rock-salt CrN, Ir substitutional on Cr (Ir_Cr), 1/16 substitution by DFT (PBEsol) (remark: not the ground state) => energy of substitution 3.8 eV
LaAu7Zn5 (C2), Pt substituting for Au (next to 9 Au, 1 La and 4 Zn), 1 in 14 by PET-OMat-S (machine-learned potential) (remark: doubtful) => energy of substitution -0.2 eV